{"compound": "BiSe2", "space_group": "C2/m", "method": "hybrid DFT (HSE06)", "calculated bandgap [eV]": 1.28}
{"compound": "strontium bismuth scandium oxide (Sr₁₆BiSc₁₅O₄₀)", "space_group": "Cm", "system": "start: r²SCAN", "method": "GW (G₀W₀@r²SCAN)", "calculated bandgap [eV]": 5.00}
{"compound": "Zr₇PdGe₈O₃₂", "space_group": "C2", "method": "DFT (r2SCAN)", "calculated bandgap [eV]": 1.37}
{"compound": "LiNbO3-type magnesium metatitanate", "space_group": "R3c", "method": "hybrid DFT (HSE06)", "calculated bandgap [eV]": 5.12, "experiment": "MgTiO3 (geikielite, R-3): band gap 3.7 eV"}